DFT results

DFT-PBEsol gives Na2BaSrB2O6 (space group Cm) a Ba–neighbour distance averaged over the 17 closest atoms of 2.990 angstrom and a Sr–neighbour distance averaged over the 17 closest atoms of 2.941 angstrom.